Computed values

Task: estimate the r2SCAN+rVV10 result for the (10-10) surface of NbSiC2 (P63mc) (13.8 Å film).
Answer: E_vac − EF 4.74 eV